near-interface N_O in an a-Al2O3/a-InGaZn4O7 stack, z = 2.3 Å into a-Al2O3 (z = 0 at interface 1), bonding neighbors: 4 Al by DFT (r2SCAN) (remark: one site in one model; shallow levels aren't counted; includes a wider rearrangement of the stack) → equilibrium trap charge state with EF at Ev of a-InGaZn4O7 4 e, most stable charge state when EF lies at the CBM of a-InGaZn4O7 -1 e
near-interface Zn_Hf in an a-HfO2/a-InGaZn4O7 stack, z = 5.9 Å into a-HfO2 (z = 0 at interface 1), bonding neighbors: 6 O by TASK (remark: one site in one model; shallow levels aren't counted; includes a wider rearrangement of the stack) → equilibrium trap charge state with EF at Ev of a-InGaZn4O7 0.00 e, most stable charge state when EF lies at the CBM of a-InGaZn4O7 -2 e